Computed values

| Formula | Symmetry | System | Functional | Result |
|---|---|---|---|---|
| NbMnGe | P-62m | - | r2SCAN + SOC | Mn orbital magnetic moment (spin quantization axis along c) 0.024 μ_B; orbital moment μL of Nb with magnetisation parallel to [210] -0.006 μ_B; orbital moment μL of Mn with magnetisation parallel to [210] 0.022 μ_B |
| Al₅Co₄Mn | P4/mmm | - | r2SCAN + SOC | Mn orbital magnetic moment (spin quantization axis along c) 0.025 μ_B; local orbital moment on Mn for spin quantisation along the a axis 0.015 μ_B |
| HgTlAsS₃ | Cmce | CB electrons | HSE06 + SOC | Seebeck coefficient α for a doping density of 1e+21/cm³ at 600 K -97 uV/K |
| Ga₂IrSc₂ | P4/mbm | Mössbauer hyperfine parameters of 193Ir | DFT-r2SCAN | Mössbauer quadrupole splitting of iridium 5.97 mm/s; EFG tensor eigenvalue Vzz for Ir 38.7 ×10²¹ V/m²; η of the EFG at Ir 0.00 |